DFT results

monoclinic ordered Ge$_{0.75}$Sn$_{0.25}$ in Cm, no. 8; r2SCAN+SOC (remark: doubtful: it includes the strain energy of another functional's geometry); heat of formation 0.1 eV atom⁻¹
tetragonal ordered Cd$_{0.2}$Zn$_{0.8}$O in I$\bar{4}$m2, no. 119; PBEsol; heat of formation -1.4 eV atom⁻¹
Rh5Co2Zn5C3 in Pmma; PBE; heat of formation 0.0 eV atom⁻¹
trigonal BiGe$_{2}$InTe$_{5}$ in P$\bar{3}$m1, no. 164; LDA (remark: doubtful: it includes the strain energy of another functional's geometry); heat of formation -0.1 eV atom⁻¹
tetragonal CsNaO$_{12}$Os$_{4}$ in I$\bar{4}$m2, no. 119; SevenNet-0 (machine-learned potential) (remark: doubtful); heat of formation -1.2 eV atom⁻¹
monoclinic ordered In$_{0.25}$Al$_{0.75}$N in Pm, no. 6; PBEsol; heat of formation -1.2 eV atom⁻¹
beta-quartz GeO$_{2}$; PBE+D3(BJ) (remark: doubtful: it includes the strain energy of another functional's geometry); heat of formation -1.6 eV atom⁻¹; vs observed: GeO2 (phase not stated): formation enthalpy -128.6 kcal/mol (298 K)
TaNbN2 in P-6m2, P-6m2 order with 62% unlike pairs; rev-vdW-DF2 (remark: doubtful: it includes the strain energy of another functional's geometry); heat of formation -1.4 eV atom⁻¹
InGaNAs in R3m; AM05; heat of formation 0.0 eV atom⁻¹
BiPO2Se2 in Cmmm; optB88-vdW (remark: doubtful: it includes the strain energy of another functional's geometry); heat of formation -0.5 eV atom⁻¹
tetragonal CHf$_{3}$N$_{5}$Nb$_{3}$ in P4mm, no. 99; PET-OMat-S (machine-learned potential); heat of formation -1.3 eV atom⁻¹
cubic HfO$_{3}$Pb, starting from the Pm-3m structure; vdW-DF-cx; heat of formation -2.8 eV atom⁻¹